Ba4BiAsO (space group I4mm) by r2SCAN+rVV10 => calculated density 5.74 g/cc, decomposition energy (negative if stable) -5 meV per atom, cohesive energy 4.25 eV atom⁻¹
BaSrO2 (space group Pmmn) by a calculation of effective masses (r2SCAN on HSE06's structure, without spin-orbit coupling) => hole effective mass in the lightest direction 0.35 mₑ, vertical energy spacing from the valence band edge to the next band below 0.36 eV, minimum energy separation to the next conduction band for states near the CBM 0.00 eV, smallest energy separation to the next band among states near the valence band maximum 0.12 eV, magnitude of the exchange splitting of the conduction band edge 0.00 eV, splitting between the spin-up and spin-down valence band maxima 0.00 eV
Sc3NiC4 (space group Immm) by r2SCAN+rVV10 => calculated E_g 0.0 eV [measured: band gap = 0 eV (a metal, no gap)]
Ta3SnH2 (space group P4_2/mmc) by r2SCAN => highest Γ-point phonon frequency without LO–TO splitting 1595 cm^-1, lowest optical phonon frequency 70 cm^-1, ν(H) for oscillation in unison with its own images 1315 cm^-1